Computed values

defect chalcopyrite zinc indium selenide; r²SCAN+rVV10; shear modulus 20 GPa; Young's modulus 51 GPa
spinel cadmium gallate in Fd-3m, no. 227; r²SCAN+rVV10; shear modulus 58 GPa; Young's modulus 157 GPa
ZrTi3N4 in Cmmm, no. 65; DFT (r2SCAN); shear modulus 183 GPa; Young's modulus 451 GPa
NaMg2Si3O8(OH) in P-1, no. 2; DFT (r2SCAN); shear modulus 63 GPa; Young's modulus 159 GPa
Lu3Pd4 in R-3, no. 148; r²SCAN+rVV10; shear modulus 30 GPa; Young's modulus 83 GPa
ErCu4Be in P-6m2, no. 187; DFT (r2SCAN); shear modulus 45 GPa; Young's modulus 121 GPa
Mg15Hf48GeN16 in Fmm2, no. 42; DFT (r2SCAN); shear modulus 80 GPa; Young's modulus 197 GPa
Sr4Pd3Zn in Pmm2; r²SCAN+rVV10; shear modulus 18 GPa; Young's modulus 46 GPa